* In<sub>9</sub>AlGa<sub>2</sub>As<sub>12</sub> [Cm]: MACE-MPA-0 (machine-learned potential) G<sub>H</sub> 22.06 GPa, VRH Young's modulus 58.18 GPa, maximum zone-centre vibrational frequency of the computational cell 320.0 cm⁻¹, alloy formation enthalpy from the R3m parent compounds In<sub>3</sub>AlAs<sub>4</sub> and In<sub>3</sub>GaAs<sub>4</sub> -0.463 meV atom⁻¹
* TiMoAl<sub>4</sub> [P2/m]: EAM (force field) (remark: doubtful: it relaxed to a cell whose proportions differ from the given one's by over 8%) G<sub>H</sub> 18.63 GPa, VRH Young's modulus 49.98 GPa
* Zr<sub>2</sub>Sn<sub>3</sub>S<sub>5</sub>Se<sub>5</sub> [P3m1]: PET-OMat-S+D3(BJ) (machine-learned potential) G<sub>H</sub> 20.90 GPa, VRH Young's modulus 52.48 GPa, single-crystal elastic constant C11 115.4 GPa, single-crystal elastic constant C12 30.03 GPa, single-crystal elastic constant C13 14.10 GPa, single-crystal elastic constant C33 34.38 GPa
* Y<sub>3</sub>Ti<sub>5</sub>CdSi<sub>6</sub> [P31m]: PET-OMat-S (machine-learned potential) G<sub>H</sub> 32.23 GPa, VRH Young's modulus 85.51 GPa, maximum zone-centre vibrational frequency of the computational cell 348.1 cm⁻¹, alloy formation enthalpy from the P-3m1 parent compounds YTi<sub>2</sub>Si<sub>2</sub> and YCd<sub>2</sub>Si<sub>2</sub> -14.14 meV atom⁻¹